DFT results

[PBEsol on HSE06 geometries] diamond cubic Si [No. 227], Al_Si-V_Si associate, charge -2, spin 1/2, about C2h symmetry, nucleus: Si with 4 Si at 2.35 to 2.36 Å, 3.98 Å from the atom with the most spin, mean of 4 alike (remark: the isotropic part lacks core polarization): Fermi-contact hyperfine coupling a for silicon-29 = -4.12 MHz, anisotropic HF interaction constant b for ²⁹Si (defined by A∥ = a + 2b) = -2.15 MHz